Calculated properties

At the r²SCAN level, the (010) surface of CaB2O4(II) (top layer O, then Ca, from the bulk band edges) shows a CBM depth below vacuum of 0.08 eV.
At the r²SCAN level, the (11-20) surface of NdPO4 (P6_222) (top layer a half-occupied layer of O, then a half-occupied layer of O, a half-occupied layer of Nd2P2, a half-occupied layer of O, 2 O, a half-occupied layer of O and NdP, from the bulk band edges) (remark: 4f levels left out) shows a CBM depth below vacuum of 1.83 eV.
At the r²SCAN level, the (100) surface of cubic AlNa3H6 (top layer NaAlH4, then H, from the bulk band edges) shows a CBM depth below vacuum of 0.96 eV.
According to r2SCAN+U, the (100) surface of V2LuO6 (P-1) (top layer O, then O and V, from the bulk band edges) has a CBM depth below vacuum of 5.41 eV.
At the HSE06 level, the (120) surface of MoNaSbO5 (P2_1/c) (top layer O, then O, Mo, Na, O, O and SbO, from the bulk band edges) shows a CBM depth below vacuum of 3.39 eV.
At the HSE06 level, the (001) surface of Ti3ZrSr4O12 (P4/mmm) (top layer ZrO2, then SrO, from the bulk band edges) shows a CBM depth below vacuum of 2.30 eV.
At the r2SCAN+rVV10 level, the (101) surface of MgCs2Cl4 (Pnma) (top layer 2 Cl, then Cs and Cl, from the bulk band edges) shows a CBM depth below vacuum of 1.33 eV.
At the HSE06 level, the (010) surface of K2NaGaP2 (Ibam) (ending in K over P, from the bulk band edges) shows a CBM depth below vacuum of 0.16 eV.
At the HSE06 level, the (001) surface of MgSrP3O2N5 (P2_1/c) (top layer P, then 2 N, from the bulk band edges) shows a CBM depth below vacuum of 0.68 eV.
At the HSE06 level, the (110) surface of Dy2Sn2O7 (Fd-3m) (ending in half a plane of O over half a plane of DySn, half a plane of O and DySnO3, from the bulk band edges) (remark: 4f levels left out) shows a CBM depth below vacuum of 2.58 eV.
At the HSE06 level, the (011) surface of Al2SrSiO3N2 (P2_12_12_1) (top layer O, then SrO, from the bulk band edges) shows a CBM depth below vacuum of 0.99 eV.
At the HSE06 level, the (001) surface of C2H6CdO6 (P2_1/c) (top layer HO, then a half-occupied layer of H, H and CO, from the bulk band edges) shows a CBM depth below vacuum of 1.53 eV.
At the r²SCAN level, the (11-20) surface of rhombohedral K2LiAlF6 (R-3m) (ending in 2 F over K2LiAlF2, from the bulk band edges) shows a CBM depth below vacuum of 0.34 eV.
At the HSE06 level, the (110) surface of PBr7 (Pnma) (ending in Br over half a plane of Br, Br, P, half a plane of Br, 2 Br and Br, from the bulk band edges) shows a CBM depth below vacuum of 4.33 eV.
At the r²SCAN level, the (100) surface of antiperovskite Ca3BiN (Pm-3m) (ending in half a plane of Ca2N over CaBi, from the bulk band edges) shows a CBM depth below vacuum of 1.46 eV.
At the r²SCAN level, the (10-11) surface of WY2Ba3O9 (P-3m1) (top layer Y, then 2 O, from the bulk band edges) shows a CBM depth below vacuum of 0.92 eV.
At the r2SCAN+rVV10 level, the (010) surface of patronite VS4 (top layer S, then 2 S, from the bulk band edges) shows a CBM depth below vacuum of 3.68 eV.
According to r²SCAN, the (10-10) surface of langasite-type TaGa3Ca3Si2O14 (top layer O, then Ca, from the bulk band edges) has a CBM depth below vacuum of 3.22 eV.
According to r²SCAN, the (101) surface of Cu2GaAlSe4 (I-4) (ending in Se over Al, Se and Ga, from the bulk band edges) has a CBM depth below vacuum of 4.30 eV.
According to r2SCAN+U, the (100) surface of usovite-type V2CoCaBa2F14 (top layer a half-occupied layer of F, then Ba, from the bulk band edges) has a CBM depth below vacuum of 3.05 eV.
According to r2SCAN+U, the (10-2) surface of SrCoC2O6 (P-1) (top layer O, then O and SrCoC2O2, from the bulk band edges) has a CBM depth below vacuum of 2.34 eV.
At the r2SCAN+U level, the (10-10) surface of MnInO3 (P63/mmc) (ending in MnO2 over In2O2, from the bulk band edges) shows a CBM depth below vacuum of 4.11 eV.
At the r2SCAN+rVV10 level, the (010) surface of GaYBa2Te5 (Cmc2_1) (top layer a half-occupied layer of Te, then Te, from the bulk band edges) shows a CBM depth below vacuum of 4.87 eV.
At the HSE06 level, the (10-10) surface of MnCsI3 (P6_3/mmc) (top layer CsI, then 2 I, from the bulk band edges) shows a CBM depth below vacuum of 1.78 eV.